Calculated properties

crystal  system  theory  remark  result
the reaction CH2NH2* → CHNH2* + H* on Cu(111)  -  r2SCAN+rVV10//rev-vdW-DF2  not checked against measurements  energy change of the surface reaction, each species adsorbed on its own 0.45 eV
hydroxylated (-111) surface of monoclinic ZrO2, with 4.5 bridging OH groups per nm²  reaction O-H* + Hf(NMe2)4 → O-Hf(NMe2)3* + HNMe2 (Hf(NMe2)4 = tetrakis(dimethylamido)hafnium) at a full inhibitor layer of butanal (bound by butanal + H* → C4H9O*; 3.0 per nm²), less one molecule per cell,, 1.33 nm² cell  r2SCAN+rVV10  not checked against measurements; the separated products may be too high  ΔEr for non-interacting reactants going to non-interacting products -2.39 eV
reaction of adsorbed Ta(NH)Br5 with adsorbed H to form adsorbed Ta(NH)Br4 and HBr on the N-terminated (10-11) surface of ε-TaN  -  rev-vdW-DF2  this method puts whole depositions too far uphill  energy change of the surface reaction, each species adsorbed on its own -0.12 eV
dissociation of adsorbed RhO into adsorbed Rh and O on Rh(111)  -  r2SCAN+rVV10//rev-vdW-DF2  this method puts whole depositions too far uphill; the slab's lower magnetic state isn't used  energy change of the surface reaction, each species adsorbed on its own -0.29 eV